[transition-state theory on ωB97M-V//r2SCAN+rVV10] a-SiO2 (4.1 OH/nm²), reaction O-H* + HfCl4 → O-HfCl3* + HCl, 1.45 nm² cell, gas at 10 Pa (remark: not checked against measurements; one patch of a glass that a learned potential made; the slab has a lower form): Arrhenius activation energy for product desorption into the gas phase at 250 °C = 0.41 eV, log10 k in s⁻¹ for the product desorption step at 250 °C = 11.7